Calculated properties

r²SCAN gives oxygen substituting for fluorine (O<sub>F</sub>) in rubidium calcium zinc fluoride Rb<sub>2</sub>CaZnF<sub>6</sub> in Fm-3m (1 out of 24) a cell parameter a of 8.552 Å, a ⟨d⟩ from the doped site to its 2 NNs of 2.146 Å and a lattice volume change on a per-atom basis of 0.437 %.